DFT results

formula & space group & method & remark & energy of formation [eV per atom] \\
\hline
K$_{2}$GeSeTe & P2$_{1}$/m, no. 11 & optB88-vdW & doubtful: it includes the strain energy of another functional's geometry & -0.8 \\
Al2ZrO5 & Cmcm & r2SCAN+D3(BJ) & - & -3.4 \\
MgHf$_{3}$N$_{4}$ & Pm-3m, no. 221 & GGA-PBEsol & - & -1.8 \\
ordered ZnSe$_{0.5}$Te$_{0.5}$ & I-42d, no. 122 & DFT-LDA & - & -0.5 \\